{"compound": "CuAu-I ordered InGaAs2", "space_group": "P-4m2", "system": "Ir on Ga's site, In and Ga in alternate (001) planes (the real alloy is mostly random), charge +2, atom: As with 1 Ir at 2.37 Å, 1 Ga at 2.56 Å and 2 In at 2.70 Å, 2.4 Å from the defect", "method": "DFT (r2SCAN)", "ground-state partial charge on arsenic from Bader analysis [e]": -0.36, "Bader charge difference Δq of As (defective minus pristine crystal) [e]": 0.33}